DFT-HSE06 run on wurtzite AlN in P63mc, Zr on Al's site next to a vacancy of N, charge 0, spin 1, about Cs symmetry, nucleus: Al with 3 N at 1.90 to 1.92 Å, 2.93 Å from the atom with the most spin, mean of 2 alike (remark: the isotropic part lacks core polarization) finished: isotropic hyperfine parameter a for ²⁷Al = 81.8 MHz, b(²⁷Al) = (A∥ − A_iso)/2 = 7.69 MHz
r2SCAN on HSE06 geometries run on sapphire (alumina), Ag substituting for Al, charge -1, spin 1/2, about C1 symmetry, nucleus: Al with 6 O at 1.82 to 2.01 Å, 2.83 Å from the atom with the most spin (remark: the isotropic part lacks core polarization) finished: isotropic hyperfine parameter a for ²⁷Al = -5.65 MHz, b(²⁷Al) = (A∥ − A_iso)/2 = 0.48 MHz